r2SCAN run on Mo1 N2 Zr1(101̄0) surface (No. 157), 10.6 Å film finished: surface energy γ = 3.1 J m⁻²
HSE06 run on Sn3Ge4C (P3m1), (11-20) surface, 8.1 Å film (remark: doubtful: it includes the strain energy of another functional's geometry) finished: surface energy γ = 0.6 J m⁻²
SOGGA run on N3 Sc1 Y2(112̄0) surface (No. 164), 6.7 Å film (remark: doubtful: it includes the strain energy of another functional's geometry) finished: surface energy γ = 2.2 J m⁻²
HSE06 run on CaHfV2O8 (I-4m2), (100) surface, 10.5 Å film finished: surface energy γ = 0.4 J m⁻²
HSE06 run on B1 Nb4 Si1(101) surface (No. 124), 3.8 Å film (remark: doubtful: it includes the strain energy of another functional's geometry) finished: surface energy γ = 2.7 J m⁻²
mBEEF run on Co1 Pd1 Y4(110) surface (No. 15), 12.7 Å film (remark: doubtful: it includes the strain energy of another functional's geometry) finished: surface energy γ = 0.9 J m⁻²
PBEsol run on La3GeS2 (Immm), (100) surface, 8.5 Å film finished: surface energy γ = 1.2 J m⁻²
PBEsol run on Ag2 Cu7(100) surface (No. 12), 15.6 Å film finished: surface energy γ = 1.5 J m⁻²
PET-OMat-S (machine-learned potential) run on Ge1 Mn3(311) surface (No. 221), 6.5 Å film finished: surface energy γ = 2.1 J m⁻²
r2SCAN+SOC run on Ga4 Pt1 Y1(110) surface (No. 63), 4.1 Å film (remark: doubtful: it includes the strain energy of another functional's geometry) finished: surface energy γ = 1.2 J m⁻²
HSE06 run on Ga1 Y1 Zn2(101̄0) surface (No. 194), 11.1 Å film (remark: doubtful: it includes the strain energy of another functional's geometry) finished: surface energy γ = 1.3 J m⁻²
r2SCAN+D3(BJ) run on ordered Cd₀.₂Zn₀.₈Se₀.₈Te₀.₂(010) surface (No. 44), 6.2 Å film (remark: doubtful: it includes the strain energy of another functional's geometry) finished: surface energy γ = 0.5 J m⁻²
PET-OMat-S (machine-learned potential) run on Au2 Mg1 Sc1 Si2(112̄0) surface (No. 187), 6.3 Å film finished: surface energy γ = 1.2 J m⁻²
HSE06 run on C1 Hf2 Ru6(111) surface (No. 225), 4.6 Å film (remark: doubtful: it includes the strain energy of another functional's geometry) finished: surface energy γ = 2.8 J m⁻²
LDA run on Ni1 Ru4(010) surface (No. 71), 3.7 Å film (remark: doubtful: it includes the strain energy of another functional's geometry) finished: surface energy γ = 3.5 J m⁻²
SCAN run on Ge1 Mg1 Sr1(100) surface (No. 62), 7.8 Å film (remark: doubtful: it includes the strain energy of another functional's geometry) finished: surface energy γ = 1.0 J m⁻²
PET-OMat-S (machine-learned potential) run on ordered AgIn₀.₅Ga₀.₅Te₂(100) surface (No. 121), 9.4 Å film finished: surface energy γ = 0.4 J m⁻²
r2SCAN run on Pd4 Ru1 Sc5(110) surface (No. 123), 4.6 Å film finished: surface energy γ = 1.4 J m⁻²
CHGNet 0.3.0 (machine-learned potential) run on In1 Pd1(001) surface (No. 198), 10.4 Å film finished: surface energy γ = 0.3 J m⁻²
PET-MAD-S 1.6 (machine-learned potential) run on PbHfO3 (C2/m), (110) surface, 14.9 Å film finished: surface energy γ = 0.6 J m⁻²
r2SCAN+SOC run on CdSbSe2I (C2/m), (110) surface, 7.9 Å film (remark: doubtful: it includes the strain energy of another functional's geometry) finished: surface energy γ = 0.2 J m⁻²
SevenNet-0 (machine-learned potential) run on Mg1 Ni1 O3(100) surface (No. 62), 10.2 Å film finished: surface energy γ = 0.8 J m⁻²
r2SCAN run on N4 W3 Zr3(100) surface (No. 5), 3.9 Å film finished: surface energy γ = 2.2 J m⁻²
HSE06 run on hexagonal lanthanum tribromide(0001) surface, 20.0 Å film finished: surface energy γ = 0.3 J m⁻²
WC run on Pt5Al (P4/mmm), (110) surface, 9.8 Å film (remark: doubtful: it includes the strain energy of another functional's geometry) finished: surface energy γ = 2.0 J m⁻²
r2SCAN+rVV10 run on Ba1 Ga3 Ni1(100) surface (No. 107), 6.6 Å film (remark: doubtful: it includes the strain energy of another functional's geometry) finished: surface energy γ = 1.0 J m⁻²
MS-PBEl run on Ca1 Si1 Sr1(110) surface (No. 216), 7.8 Å film (remark: doubtful: it includes the strain energy of another functional's geometry) finished: surface energy γ = 0.7 J m⁻²
PBEsol run on MgPt8 (I4/mmm), (110) surface, 5.9 Å film finished: surface energy γ = 2.2 J m⁻²
r2SCAN run on Ag2 Hg1 Se4 Si1(100) surface (No. 121), 5.8 Å film finished: surface energy γ = 0.4 J m⁻²
MACE-MPA-0 (machine-learned potential) run on ordered Mg₀.₂Hg₀.₄Zn₀.₄Se(100) surface (No. 119), 6.2 Å film finished: surface energy γ = 0.3 J m⁻²
MS-PBEl run on B2 C1 Y1(010) surface (No. 55), 3.4 Å film (remark: doubtful: it includes the strain energy of another functional's geometry) finished: surface energy γ = 2.4 J m⁻²
r2SCAN run on In2AlSb3 (Pmmn), (100) surface, 7.5 Å film (remark: doubtful: it includes the strain energy of another functional's geometry) finished: surface energy γ = 0.5 J m⁻²